## fluorinated monoclinic HfO2(-111) with a surface F density of 18.3 × 10¹⁴ cm⁻², B atom (bonded to 3 F, and to F of the surface) of intact adsorbed BF3, 0.76 nm⁻² coverage
r2SCAN+rVV10 results
remark: the surface is metastable, as it has a lower form; a bond of the surface opens
shortest bond length B-F: 1.32 Å
longest bond length B-F: 1.47 Å
bond length B-F (to the surface): 1.57 Å
height above the adsorbate-free surface's top heavy atom: 0.7 Å